Calculated properties

Q: What does rigid-ion Morse (force field) give for SrFe2TiO6 (R3)?
A: The bulk elastic modulus is 167 GPa.

Q: What does PET-MAD-S 1.6 (machine-learned potential) give for MoSn3S8 (R-3m)?
A: The bulk elastic modulus is 41 GPa.

Task: estimate the PET-OMat-S (machine-learned potential) result for Ta3Ni4 (R-3).
Answer: bulk elastic modulus 210 GPa

Q: What does PET-OMat-S (machine-learned potential) give for YScIn2N4 (P2/m)?
A: The bulk elastic modulus is 161 GPa.

Q: What does SevenNet-0 (machine-learned potential) give for CaHgC2O6 (R-3)?
A: The bulk elastic modulus is 76 GPa.

Q: What does MACE-MPA-0+D3(BJ) (machine-learned potential) give for rutile HfO2 (P4_2/mnm)?
A: The bulk elastic modulus is 218 GPa.
Experimentally, HfO2 (PbCl2 type, Pnma) has a bulk modulus of 340 GPa.

Q: What does PET-MAD-S 1.6 (machine-learned potential) give for Cd2ZnSe3 (I-4m2)?
A: The bulk elastic modulus is 52 GPa.

Task: estimate the MACE-MPA-0 (machine-learned potential) result for InGa3Sb3As (Amm2).
Answer: bulk elastic modulus 46 GPa